First-principles data

With BLYP, we obtain for monoclinic NiPdNa2O4 (space group #10) a density of electronic states g(E) within roughly 0.4 eV on either side of the Fermi level of 0.322 states/eV per atom, a spin polarisation in the vicinity of the Fermi level of 29.44 % and a largest on-site spin moment of 1.457 Bohr magnetons.

Calculations on Ni replacing Zn (NiZn) (14-fold site) in monoclinic Zn8Pd4La (space group #12) (1 in every 16 substituted) with GGA-PBEsol yield a density of electronic states g(E) within roughly 0.4 eV on either side of the Fermi level of 0.447 states/eV per atom.

With GAM, we obtain for SrMg2Zn2Ge2 (space group R-3m) a density of electronic states g(E) within roughly 0.4 eV on either side of the Fermi level of 0.312 states/eV per atom.

Calculations on Pd5S2 (space group P-1) with vdW-DF3-opt1 yield a density of electronic states g(E) within roughly 0.4 eV on either side of the Fermi level of 0.612 states/eV per atom.